DFT results

When Mg2OS (Pmmn) ((001) in-plane biaxial strain of +0.8%) is calculated with r2SCAN+D3(BJ), the strain energy is 1.131 meV per atom and the mean in-plane stress (negative in compression) is 1.778 GPa.
When SrIrGe3 (Fmm2) is calculated with optB88-vdW, the volume per atom is 21.4 Å3/atom.
When AgInGeSe4 (I-4) (+1% uniaxial deformation along [001]) is calculated with r2SCAN+D3(BJ), the strain energy is 0.229 meV per atom and the σ (uniaxial, tension positive) is 0.286 GPa.
We ran HSE06 on CeLiGe (P63/mmc) (remark: doubtful: the run may have ended in a false, metastable or unconverged electronic or spin state) and found that its mean density of states in a window of roughly ±0.2 eV centred on EF is 0.494 states/eV per atom, its electron spin polarization in an energy window around EF is 85.90 % and its largest atomic spin magnetic moment is 0.894 μB.
We ran HSE06+BSE on ordered RbCl0.5Br0.5 (P4/mmm) and found that its electron–hole binding energy of the lowest direct excitonic state is 0.987 eV, its lowest dipole-allowed exciton energy is 4.699 eV and its index of refraction at 589 nm (excitons included) is 1.731.
We ran r2SCAN on Ag2BaSrSb2 (P-4m2) and found that its lowest zone-centre optic mode frequency (negative when imaginary) is -33.47 1/cm.
We ran r2SCAN on MgAl2SnO6 (R3) ((0001) in-plane biaxial strain of +0.5%) (remark: without LO-TO splitting) and found that its ω_max(Γ) is 705 1/cm.
When WMoRh2 (Cmmm) is calculated with r2SCAN, the mean density of states in a window of roughly ±0.2 eV centred on EF is 0.520 states/eV per atom, the direction-averaged ωp is 7.178 eV and the orientation-averaged ρλ product is 7.699 10⁻¹⁶ Ω m².
When Pt2S2SeTe (P1) is calculated with vdW-DF3-opt1, the volume per atom is 19.8 Å3/atom.
We ran r2SCAN on Zr2MoCu (Fm-3m) and found that its mean density of states in a window of roughly ±0.2 eV centred on EF is 0.687 states/eV per atom, its Fermi velocity averaged over the Fermi surface is 4.330 10⁵ m/s, its direction-averaged ωp is 4.737 eV and its orientation-averaged ρλ product is 10.57 10⁻¹⁶ Ω m².
When Ga4GeAs2Se (I-42m) is calculated with HSE06, the enthalpy of formation is -0.41 eV/atom.
When InGaAl4P2As4 (Cm) (+3% biaxial strain in the (100) plane) is calculated with GFN1-xTB (tight binding), the volume per atom is 23.2 Å3/atom.
We ran MACE-MPA-0+D3(BJ) (machine-learned potential) on Sr2ZnCdO2Te2 (Cm) and found that its G_Hill is 22.31 GPa, its Young's modulus (Voigt–Reuss–Hill average) is 57.21 GPa, its highest zone-center phonon frequency of the computed cell is 472.8 1/cm, its mixing energy relative to SrZnOTe and SrCdOTe in the Cmc21 structure is -7.777 meV per atom, its ν_VRH is 0.282 and its polycrystalline longitudinal sound velocity is 3.668 km/s.
When Ga2In5P7 (Imm2) is calculated with PET-OMat-S (machine-learned potential), the polycrystalline transverse sound velocity is 2.816 km/s and the θD from the mean sound velocity is 319.8 K.
We ran r2SCAN on ordered Hf0.5Ti0.5Au (P4mm) (under 10 GPa) and found that its mean density of states in a window of roughly ±0.2 eV centred on EF is 0.460 states/eV per atom and its Fermi velocity averaged over the Fermi surface is 4.778 10⁵ m/s.
We ran PET-OMat-S (machine-learned potential) on FeGaPb (F-43m) (remark: not the ground state) and found that its G_Hill is 5.30 GPa, its Young's modulus (Voigt–Reuss–Hill average) is 15.43 GPa, its C11 is 66.04 GPa, its C12 is 55.06 GPa, its C44 is 5.18 GPa and its ν_VRH is 0.456.